{"compound": "cubic Ba2ZnMoO6", "space_group": "Fm-3m, no. 225", "system": "neutral vacancy on the Zn sublattice (V_Zn), 40-atom cell", "method": "HSEsol", "computed largest spacing between adjacent energy levels near the Fermi level [eV]": 3.154, "computed occupied-unoccupied gap [eV]": 0.000, "total spin magnetic moment of the cell [μ_B]": 2, "largest atomic spin magnetic moment [μ_B]": 0.155}
{"compound": "monoclinic Ag9In2Sn", "space_group": "P2/m, no. 10", "system": "Cu-on-Ag substitution (Cu_Ag) (site 4 of 4), 1 in 18", "method": "PET-OMAD-S (machine-learned potential)", "substitutional energy [eV]": 0.30}
{"compound": "Hg2ZnSSe2", "space_group": "Cm", "system": "(010) surface, 4.2 Å film", "method": "PBEsol", "E_vac − E_VBM [eV]": 5.61}
{"compound": "rhombohedral TiCrC2", "space_group": "R-3m, no. 166", "system": "(11-20) face, 8.8 Å film", "method": "optB86b-vdW", "remark": "doubtful", "workfunction [eV]": 4.61}
{"compound": "bcc indium metal", "system": "(111) face, 8.6 Å film", "method": "PBEsol", "avg. NN distance rNN [Å]": 3.159, "extent of the slab's atomic coordinates along the surface normal [Å]": 7.118, "minimum interatomic distance [Å]": 3.127}
{"compound": "CrNbO4", "space_group": "I-4m2", "system": "(100) surface, 7.7 Å film", "method": "LDA", "E_vac − E_VBM [eV]": 5.05}
{"compound": "trigonal K3SO2", "space_group": "P3, no. 143", "method": "PBE+D2", "remark": "doubtful: it includes the strain energy of another functional's geometry", "formation enthalpy [eV/atom]": -1.17}
{"compound": "tungsten sulfide selenide", "system": "sheet", "method": "GFN1-xTB (tight binding)", "highest Γ-point phonon frequency of the simulation cell [cm^-1]": 421.8}
{"compound": "monoclinic ordered W0.5Mo0.5Te2", "space_group": "Cm, no. 8", "system": "sheet, 3 layers", "method": "rev-vdW-DF2", "remark": "doubtful", "E_vac − E_VBM [eV]": 4.71}
{"compound": "trigonal H2NiO2", "space_group": "P-3m1, no. 164", "system": "sheet, 2 layers", "method": "HSE06", "magnetic moment [Bohr magnetons per atom]": 0.40}
{"compound": "TiO2", "space_group": "P6222", "system": "(10-11) surface, 7.8 Å film", "method": "LAK", "remark": "doubtful: it includes the strain energy of another functional's geometry", "surface formation energy [J/m²]": 0.34, "expt.": "TiO2 (rutile, P42/mnm): mean surface energy = 2.2 J/m² (calorimetry)"}
{"compound": "NbMoCr2Al2C2", "space_group": "P3m1", "system": "neutral C vacancy (next to 3 Cr and 3 Mo), 32-atom cell, from the pure elements", "method": "PBEsol", "remark": "doubtful: it includes the strain energy of another functional's geometry", "formation energy [eV]": 0.90}